Computed values

MgAl2O4 spinel [Fd-3m], Pb on Al's site | DD-RSH-CAM | distance from the Pb atom to its nearest neighbour, O (charge -3): 2.38 Å | displacement of the Pb atom from the lattice site (charge -3): 0.02 Å